{"formula": "ordered Hg0.25Zn0.75Se0.25Te0.75", "sg": "No. 156", "xc": "PBEsol+SOC", "computed band gap [eV]": 0.00}
{"formula": "K2Mg2Si2O7", "sg": "P-31m", "case": "at 4.5 GPa", "xc": "SevenNet-0+D3(BJ) (machine-learned potential)", "lowest optical phonon at the zone centre (negative if imaginary) [cm⁻¹]": 150.2}
{"formula": "NbPtSi", "sg": "Pnma", "xc": "r2SCAN meta-GGA", "remark": "without LO-TO splitting", "highest zone-center phonon frequency [cm⁻¹]": 425}
{"formula": "LuZnAsO", "sg": "P4/nmm", "xc": "r2SCAN meta-GGA", "remark": "doubtful", "hole mass (harmonic mean over directions) [m_e]": 0.361}
{"formula": "LaRh2B2N", "sg": "No. 139", "xc": "PBEsol+DMFT", "largest lasting moment of a d shell in the paramagnet [μB]": 0.017, "largest instantaneous moment of a d shell [μB]": 1.226, "mass enhancement of the quasiparticles": 1.031}
{"formula": "Cs2SrMgBr6", "sg": "No. 225", "xc": "MS0", "volume [Å³ per atom]": 36.6}
{"formula": "ordered Sn0.5Ge0.5O2", "sg": "No. 113", "xc": "WC", "computed band gap [eV]": 0.84}
{"formula": "rock-salt magnesium oxide", "xc": "GGA-PBEsol", "computed smallest direct gap [eV]": 4.635, "experimental value": "band gap 8.0 eV (probably optical gap)"}